Computed values

compound, symmetry, case, functional, remark, result, experimental value
tetragonal H₂LiMg, "P4/mmm, No. 123", -, MACE-MPA-0 (machine-learned potential), -, formation energy -0.06 eV per atom, -
NiAs-type CrSe, "P6₃/mmc, No. 194", applied [11̄00]–[0001] shear of +1.8%, PBE, not the ground state, nearest-neighbor distance averaged over all atoms 2.641 Å; min. Se–1NN distance 2.638 Å; longest Se bond length in the first coordination shell 2.683 Å, -
orthorhombic Mo₅W₃, "Cmm2, No. 35", +1.2% uniaxial deformation along [100], PBEsol, -, mean atomic volume 15.6 Å3/atom, -
Zr6FeTe2, P-62m, +1.5% uniaxial strain along [1-100], PBE, -, density of states within about 0.2 eV of the Fermi energy 0.802 states/eV per atom, -
orthorhombic Cd₂H₂O₅Si, "Imm2, No. 44", same cell size and shape as H₂Zn₂SiO₅, HSE06@PBE, -, calculated smallest valence-to-conduction band gap at the same k-point 3.874 eV, -
tetragonal Ag₉AuIn₂, "P4/mmm, No. 123", -, MACE-MPA-0 (machine-learned potential), -, compression modulus 77 GPa, -
Ge2Sb2Te5, Cm, -, PET-OMAD-S (machine-learned potential), -, formation energy -0.07 eV per atom, "Ge2Sb2Te5 (layered tetradymite-like, P-3m1): formation enthalpy = -0.1107 eV/atom (298 K, silver-saturated, extrapolated from 455-505 K, EMF of galvanic cells)"
trigonal As₃In₆P₂Sb, "P3m1, No. 156", +2% (0001) biaxial strain, PBEsol, -, mean atomic volume 23.1 Å3/atom, -
LuAlTa2Se8, Cm, -, PBEsol, -, mean atomic volume 25.8 Å3/atom, -
orthorhombic AsIn₃Sb₂, "Imm2, No. 44", +0.75% (001) biaxial strain, PBEsol, -, minimum optical phonon frequency ω_min at the Γ point (imaginary modes negative) 39.96 cm^-1, -
rhombohedral CsF₃Sr, "R3̄c, No. 167", -, PBEsol, -, density 4.394 g/cc; nearest-neighbor distance averaged over all atoms 2.507 Å; cell length a 6.700 Å; unit-cell edge length c 16.19 Å; average nearest-neighbor distance at the 6-coordinate Sr site 2.385 Å, -
Tl3AsSe3, R3m, "+2% biaxial strain in the (10-10) plane, other dimensions held", WC, -, average electron effective mass 0.31 mₑ, -
rhombohedral Co₃RuSi₈, "R3̄m, No. 166", external pressure of 5 GPa, PBE, -, mean atomic volume 13.0 Å3/atom, -
hexagonal Co₃Ge₂, "P6̄m2, No. 187", "under uniaxial strain of +1.5% in the [0001] direction, other dimensions fixed", PBEsol, -, nearest-neighbor distance averaged over all atoms 2.328 Å; min. Co–1NN distance 2.242 Å; longest Co bond length in the first coordination shell 2.571 Å, -
hexagonal MnTe, "P6₃/mmc, No. 194", external pressure of 6 GPa, rSCAN, -, Fermi velocity averaged over the Fermi surface 3.756 10⁵ m/s; largest atomic spin magnetic moment 3.670 μ_B, "MnTe (NiAs type, P63/mmc) at ambient pressure: ordered moment = 5 μB (for Mn)"
MoS₄V, -, 2D sheet, PBE, -, density of states within about 0.2 eV of the Fermi energy 0.386 states/eV per atom, -